TaTi2W3 (P4/mmm)
functional: PBEsol
energy of formation: 0.02 eV per atom